r2SCAN+rVV10 run on C9H14Cl6N2O4 (P21) finished: effective mass of electrons = 3.30 mₑ
r2SCAN shifted to the HSE06 gap run on CaTcO3 (Pnma) finished: theoretical energy difference ΔE (absorption onset minus band gap) = 0.20 eV, optical absorption edge at 10 μm⁻¹ (direct transitions only) = 3.13 eV, direct absorption coefficient at 589 nm = 0.00 per μm, photovoltaic efficiency limit of a 0.5 μm film from direct optical transitions = 7.0 %